Simulation summary

formula & symmetry & case & functional & remark & result \\
\hline
Cu6As4S9 & P1 & S on As's site, site 1a at 0.87 0.29 0.37, in the growth that favours it most & r²SCAN with HSE06 band edges & further charges may be stable & E$_{form}$ at the VBM (q = 0) 1.64 eV; E$_{form}$ at the VBM (q = -1) 1.73 eV \\
Cs$_2$Sn(NH$_2$)$_6$ & P$\bar{3}$ & point defect Sb$_{\mathrm{Sn}}$, in equilibrium with the phases into which the crystal would decompose & r²SCAN+rVV10 with HSE06 band edges & - & E$_{form}$ at the VBM (q = +1) -1.00 eV; E$_{form}$ at the VBM (q = -1) 5.61 eV \\